Calculated properties

TlPb4Se5 (I4/m) | r²SCAN | net magnetic moment 0.00 μB per atom
Si2BP (I-42d) | r²SCAN | volume 15.2 Å³ per atom
Ca2RuO4 (dicalcium ruthenate) (P21/c) | r²SCAN+DMFT at 600 K, paramagnetic, with an assumed rate for phonons | resistivity at 600 K by DMFT 426 μΩ cm
CdGeAsP (I212121) | r²SCAN+rVV10 | volume 23.5 Å³ per atom
rocksalt lead monoselenide (Fm-3m) | r²SCAN | bulk modulus 52 GPa [lab value: bulk modulus = 48.5 GPa]
Zn2Ti3O8 (P4332) | r²SCAN+U | lattice thermal conductivity along a at 300 K by the Boltzmann equation in r2SCAN+U 8.96 W/(m K) | lattice thermal conductivity along b at 300 K by the Boltzmann equation in r2SCAN+U 8.96 W/(m K) | lattice thermal conductivity along c at 300 K by the Boltzmann equation in r2SCAN+U 8.96 W/(m K) | lattice thermal conductivity in its best direction at 300 K by the Boltzmann equation in r2SCAN+U 8.96 W/(m K) | free path beyond which half of the heat is carried at 300 K by the Boltzmann equation in r2SCAN+U 154.6 nm | mean lattice thermal conductivity with one isotope of each element at 300 K by the Boltzmann equation in r2SCAN+U 9.01 W/(m K)
Ba2CuIrO6 (I4/m) | r²SCAN | volume 13.3 Å³ per atom
CuZnGaSe3 (C2221) | r²SCAN+rVV10 | shear modulus 31 GPa | Young's modulus 82 GPa
PtTe2 (P-3m1) | Ziman's formula (on r²SCAN's electron-phonon coupling, with PBEsol's spin-orbit correction) | rise of the phonon-limited resistivity with temperature at 300 K in r2SCAN, with any correction for spin-orbit coupling 0.349 % per K
Au2HfAl (Fm-3m) | r²SCAN | density 14.08 g/cm³ | energy above competing phases 46 meV/atom | cohesive energy 4.73 eV/atom | states at Fermi level 0.26 per eV per atom
MgBeSe2 (I-42d) | DD-r²SCANH with spin-orbit coupling | excess of the least direct gap over the band gap by DD-r2SCANH 0.00 eV
δ-AuSn | LDA | bulk modulus 99 GPa